{"compound": "amorphous In-Ga-Zn-O (In:Ga:Zn = 5:1:3)", "system": "In atom (with a share of the trapped electrons; neighbours O at 2.17, 2.20, 2.34, 2.41 and 2.56 Å; nearest metal In at 3.03 Å; 1.94 Å from the defect) at an O vacancy (charge 0; the missing O was bonded to 2 In, 1 Ga and 1 Zn; nearest metals In at 1.7 Å, In at 1.9 Å, Zn at 2.6 Å, Ga at 3.2 Å and Ga at 3.3 Å)", "method": "DFT-r2SCAN", "remark": "not checked against measurements; a learned potential made the glass; with the core hole its sign may differ", "ΔEB(In 1s, initial state) with respect to the pristine-film In average [eV]": 0.50, "In 1s binding energy shift in the initial-state approximation, relative to the same atom without the defect [eV]": 0.05}
{"compound": "indium gallium oxide (amorphous, 3 In per 1 Ga)", "system": "In atom (bonded to 5 O; to 4 O without the defect; 2.99 Å from the defect) at interstitial H (charge -1; as a hydroxyl; nearest metals In at 2.6 Å, In at 2.6 Å, In at 3.0 Å, In at 3.0 Å and Ga at 3.2 Å)", "method": "DFT-r2SCAN", "remark": "not checked against measurements; a learned potential made the glass; it may ionize in a larger cell; metals trap two of the electrons, and in HSE06 such forms are almost never as stable as charge +1; includes a lasting rearrangement of the glass; without the cell's charged background, about 0.2 eV higher per unit of positive charge; with the core hole its sign may differ", "ΔEB(In 1s, initial state) with respect to the pristine-film In average [eV]": 0.47, "In 1s binding energy shift in the initial-state approximation, relative to the same atom without the defect [eV]": 0.22}
{"compound": "indium zinc oxide (amorphous, 2 In per 1 Zn)", "system": "In atom (bonded to 6 O and 1 H; to 6 O without the defect; 2.37 Å from the defect) at interstitial H (charge -1; as H on metal; nearest metals In at 1.8 Å, In at 2.1 Å, In at 2.4 Å, Zn at 3.0 Å and Zn at 3.1 Å)", "method": "DFT-r2SCAN", "remark": "not checked against measurements; a learned potential made the glass; usually not the lowest form at this charge; without the cell's charged background, about 0.2 eV higher per unit of positive charge; with the core hole its sign may differ", "ΔEB(In 1s, initial state) with respect to the pristine-film In average [eV]": -0.16, "In 1s binding energy shift in the initial-state approximation, relative to the same atom without the defect [eV]": -0.09}
{"compound": "amorphous form of InGaZnO4", "system": "In atom (bonded to 5 O; 3.91 Å from the defect) at an O vacancy holding one H (charge -1; as H on metal; the missing O was bonded to 3 In and 1 Zn; nearest metals In at 1.7 Å, Zn at 1.7 Å, In at 2.1 Å, In at 2.5 Å and Ga at 3.6 Å)", "method": "DFT-r2SCAN", "remark": "not checked against measurements; a learned potential made the glass; it may ionize in a larger cell; metals trap two of the electrons, and in HSE06 such forms are almost never as stable as charge +1; without the cell's charged background, about 0.2 eV higher per unit of positive charge; with the core hole its sign may differ", "ΔEB(In 1s, initial state) with respect to the pristine-film In average [eV]": 0.16, "In 1s binding energy shift in the initial-state approximation, relative to the same atom without the defect [eV]": 0.06}
{"compound": "indium gallium oxide (amorphous, 2 In per 1 Ga)", "system": "In atom (bonded to 6 O; 1.81 Å from the defect) at an O vacancy (charge +2; the missing O was bonded to 2 In and 2 Ga; nearest metals In at 1.8 Å, Ga at 2.1 Å, In at 2.2 Å, Ga at 2.6 Å and Ga at 3.4 Å)", "method": "DFT-r2SCAN", "remark": "not checked against measurements; a learned potential made the glass; includes a lasting rearrangement of the glass; without the cell's charged background, about 0.2 eV higher per unit of positive charge; with the core hole its sign may differ", "ΔEB(In 1s, initial state) with respect to the pristine-film In average [eV]": -0.18, "In 1s binding energy shift in the initial-state approximation, relative to the same atom without the defect [eV]": -0.08}
{"compound": "amorphous In-Ga-Zn oxide (In:Ga:Zn = 3:2:1)", "system": "In atom (bonded to 5 O and 1 H; to 6 O without the defect; 2.30 Å from the defect) at an O vacancy holding one H (charge +1; as H on metal; the missing O was bonded to 2 In and 1 Ga; nearest metals Ga at 1.8 Å, In at 2.2 Å, In at 2.3 Å, In at 3.6 Å and Ga at 3.7 Å)", "method": "DFT-r2SCAN", "remark": "not checked against measurements; a learned potential made the glass; without the cell's charged background, about 0.2 eV higher per unit of positive charge; with the core hole its sign may differ", "ΔEB(In 1s, initial state) with respect to the pristine-film In average [eV]": 0.07, "In 1s binding energy shift in the initial-state approximation, relative to the same atom without the defect [eV]": 0.56}
{"compound": "indium zinc oxide (amorphous, 1 In per 1 Zn)", "system": "In atom (bonded to 6 O; 3.75 Å from the defect) at an O vacancy holding two H (charge 0; as two H on metals; the missing O was bonded to 2 In and 2 Zn; nearest metals Zn at 2.0 Å, In at 2.1 Å, Zn at 2.5 Å, In at 2.7 Å and In at 3.4 Å)", "method": "DFT-r2SCAN", "remark": "not checked against measurements; a learned potential made the glass; the structure isn't a minimum in HSE06; with the core hole its sign may differ", "ΔEB(In 1s, initial state) with respect to the pristine-film In average [eV]": 0.26, "In 1s binding energy shift in the initial-state approximation, relative to the same atom without the defect [eV]": 0.03}
{"compound": "indium gallium oxide (amorphous, 1 In per 2 Ga)", "system": "In atom (bonded to 5 O; 2.93 Å from the defect) at an O vacancy with one H 4.3 Å away (charge +1; as H on metal; the missing O was bonded to 1 In and 2 Ga; the metals nearest to the vacant site are Ga at 1.9 Å, In at 2.0 Å, Ga at 2.3 Å, In at 2.9 Å and Ga at 3.5 Å)", "method": "DFT-r2SCAN", "remark": "not checked against measurements; a learned potential made the glass; without the cell's charged background, about 0.2 eV higher per unit of positive charge; with the core hole its sign may differ", "ΔEB(In 1s, initial state) with respect to the pristine-film In average [eV]": 0.47, "In 1s binding energy shift in the initial-state approximation, relative to the same atom without the defect [eV]": 0.32}
{"compound": "amorphous In-Ga-Zn-O (In:Ga:Zn = 2:1:1)", "system": "In atom (with a share of the trapped electrons; neighbours O at 2.17, 2.20, 2.22, 2.24 and 2.32 Å; nearest metal In at 2.78 Å; 3.2 Å from the defect) at interstitial H (charge -1; as a hydroxyl; nearest metals In at 2.4 Å, Ga at 2.5 Å, In at 2.8 Å, In at 2.8 Å and In at 3.2 Å)", "method": "DFT-r2SCAN", "remark": "not checked against measurements; a learned potential made the glass; it may ionize in a larger cell; metals trap two of the electrons, and in HSE06 such forms are almost never as stable as charge +1; includes a lasting rearrangement of the glass; without the cell's charged background, about 0.2 eV higher per unit of positive charge; with the core hole its sign may differ", "ΔEB(In 1s, initial state) with respect to the pristine-film In average [eV]": -0.19, "In 1s binding energy shift in the initial-state approximation, relative to the same atom without the defect [eV]": 0.33}
{"compound": "amorphous In-Ga-Zn oxide (In:Ga:Zn = 1:2:1)", "system": "In atom (bonded to 6 O; 3.64 Å from the defect) at interstitial H (charge -1; as a hydroxyl; nearest metals Ga at 2.5 Å, Ga at 2.5 Å, Ga at 2.8 Å, In at 2.8 Å and In at 3.0 Å)", "method": "DFT-r2SCAN", "remark": "not checked against measurements; a learned potential made the glass; it may ionize in a larger cell; metals trap two of the electrons, and in HSE06 such forms are almost never as stable as charge +1; includes a lasting rearrangement of the glass; without the cell's charged background, about 0.2 eV higher per unit of positive charge; with the core hole its sign may differ", "ΔEB(In 1s, initial state) with respect to the pristine-film In average [eV]": -0.33, "In 1s binding energy shift in the initial-state approximation, relative to the same atom without the defect [eV]": 0.13}
{"compound": "amorphous In-Ga-Zn oxide (In:Ga:Zn = 10:1:1)", "system": "In atom (bonded to 6 O; to 5 O without the defect; 2.84 Å from the defect) at two interstitial H from a split H2 (charge 0; as one H on metal and a hydroxyl; the metals nearest to either H are In at 1.9 Å, In at 2.0 Å, In at 2.5 Å, In at 2.6 Å and In at 2.7 Å)", "method": "DFT-r2SCAN", "remark": "not checked against measurements; a learned potential made the glass; with the core hole its sign may differ", "ΔEB(In 1s, initial state) with respect to the pristine-film In average [eV]": -0.14, "In 1s binding energy shift in the initial-state approximation, relative to the same atom without the defect [eV]": 0.26}
{"compound": "indium gallium oxide (amorphous, 1 In per 1 Ga)", "system": "In atom (bonded to 6 O; 3.56 Å from the defect) at interstitial H (charge -1; as a hydroxyl; nearest metals Ga at 2.3 Å, Ga at 2.5 Å, In at 2.5 Å, In at 3.2 Å and In at 3.2 Å)", "method": "DFT-r2SCAN", "remark": "not checked against measurements; a learned potential made the glass; metals trap two of the electrons, and in HSE06 such forms are almost never as stable as charge +1; includes a lasting rearrangement of the glass; without the cell's charged background, about 0.2 eV higher per unit of positive charge; with the core hole its sign may differ", "ΔEB(In 1s, initial state) with respect to the pristine-film In average [eV]": -0.02, "In 1s binding energy shift in the initial-state approximation, relative to the same atom without the defect [eV]": 0.16}
{"compound": "indium zinc oxide (amorphous, 1 In per 5 Zn)", "system": "In atom (bonded to 4 O; 3.35 Å from the defect) at an O vacancy holding one H (charge +1; as H on metal; the missing O was bonded to 2 In and 1 Zn; nearest metals Zn at 2.0 Å, In at 2.1 Å, In at 2.5 Å, Zn at 2.8 Å and Zn at 3.2 Å)", "method": "DFT-r2SCAN", "remark": "not checked against measurements; a learned potential made the glass; without the cell's charged background, about 0.2 eV higher per unit of positive charge; with the core hole its sign may differ", "ΔEB(In 1s, initial state) with respect to the pristine-film In average [eV]": 0.35, "In 1s binding energy shift in the initial-state approximation, relative to the same atom without the defect [eV]": 0.03}
{"compound": "amorphous In2O3", "system": "In atom (bonded to 5 O and 1 H; to 5 O without the defect; 2.08 Å from the defect) at interstitial H (charge -1; as H on metal; nearest metals In at 2.0 Å, In at 2.1 Å, In at 2.4 Å, In at 2.8 Å and In at 3.3 Å)", "method": "DFT-r2SCAN", "remark": "not checked against measurements; a learned potential made the glass; usually not the lowest form at this charge; without the cell's charged background, about 0.2 eV higher per unit of positive charge; with the core hole its sign may differ", "ΔEB(In 1s, initial state) with respect to the pristine-film In average [eV]": 0.05, "In 1s binding energy shift in the initial-state approximation, relative to the same atom without the defect [eV]": -0.20}
{"compound": "indium zinc oxide (amorphous, 1 In per 2 Zn)", "system": "In atom (bonded to 6 O; 3.29 Å from the defect) at an O vacancy with two H 4.3 Å away (charge 0; as two H on metals; the missing O was bonded to 4 In; the metals nearest to the vacant site are In at 2.2 Å, In at 2.7 Å, In at 2.7 Å, In at 2.9 Å and Zn at 3.0 Å)", "method": "DFT-r2SCAN", "remark": "not checked against measurements; a learned potential made the glass; includes a lasting rearrangement of the glass; with the core hole its sign may differ", "ΔEB(In 1s, initial state) with respect to the pristine-film In average [eV]": -0.06, "In 1s binding energy shift in the initial-state approximation, relative to the same atom without the defect [eV]": -0.09}
{"compound": "indium zinc oxide (amorphous, 5 In per 1 Zn)", "system": "In atom (bonded to 5 O and 1 H; to 6 O without the defect; 2.27 Å from the defect) at interstitial H (charge -1; as H on metal; nearest metals In at 1.8 Å, In at 2.3 Å, In at 2.4 Å, In at 3.6 Å and In at 3.7 Å)", "method": "DFT-r2SCAN", "remark": "not checked against measurements; a learned potential made the glass; usually not the lowest form at this charge; includes a lasting rearrangement of the glass; without the cell's charged background, about 0.2 eV higher per unit of positive charge; with the core hole its sign may differ", "ΔEB(In 1s, initial state) with respect to the pristine-film In average [eV]": -0.03, "In 1s binding energy shift in the initial-state approximation, relative to the same atom without the defect [eV]": 0.10}